With r²SCAN, we obtain for Bi_Si (site 3 of 5) in SiC [P3m1] (on 1 of 20 sublattice sites) an a-axis lattice constant of 3.112 Å, a lattice constant c of 12.73 Å, an average distance from the impurity site to the 4 nearest atoms of 2.152 Å and a volumetric strain based on volume per atom of 3.397 %.
With PW91, we obtain for BaIn2SiGe [I4mm] an average DOS within approximately ±0.4 eV of the Fermi level of 0.379 states/eV per atom.
Calculations on As_Si (site 1 of 2) in hR6-CaSi2 (on 1 of 16 sublattice sites) with r²SCAN yield an a-axis lattice constant of 3.880 Å, a lattice constant c of 30.36 Å, an average distance from the impurity site to the 3 nearest atoms of 2.456 Å and a volumetric strain based on volume per atom of 0.639 %.
Calculations on the (11-20) ordered Cd0.5Zn0.5Se surface [P3m1] (d_slab = 8.3 Å) with PET-MAD-S 1.6 (machine-learned potential) yield an E_surf of 0.31 J m-2.
With PET-MAD-S 1.6 (machine-learned potential), we obtain for a neutral C interstitial in TaC [P63mc] (36-atom cell, Ta-rich) a formation enthalpy of 2.30 eV.
Calculations on the (100) surface of Li3AgCl3Br [I4mm] (10.3 Å film) with PBE yield an E_surf of 0.12 J m-2.
Calculations on the (100) KNa2AsO4 surface [I-42m] (d_slab = 5.7 Å) with r²SCAN yield an ionisation energy of 6.19 eV.
Calculations on Ag substituting for Cd in CdInAlO4 [R3m] (1 in 4) with PBE0 yield a theoretical widest DOS gap near the Fermi level E_F of 1.178 eV, a theoretical energy gap between occupied and unoccupied states of 0.000 eV, a net spin magnetization integrated over the cell of 1 Bohr magnetons and a largest atomic spin magnetic moment of 0.283 Bohr magnetons.